{"compound": "CoMnO4 (cobalt manganese oxide)", "space_group": "Cmmm", "method": "r2SCAN meta-GGA", "calculated band-gap energy [eV]": 0.1}
{"compound": "Rb2BaO2 (rubidium barium oxide)", "space_group": "P-3m1", "method": "HSE06 hybrid DFT", "calculated band-gap energy [eV]": 1.2}
{"compound": "LaBi3O4S2", "space_group": "P2_1", "method": "HSE06 hybrid DFT", "calculated band-gap energy [eV]": 2.7}
{"compound": "HgAu2I4", "space_group": "C222", "method": "r²SCAN+rVV10", "calculated band-gap energy [eV]": 1.0}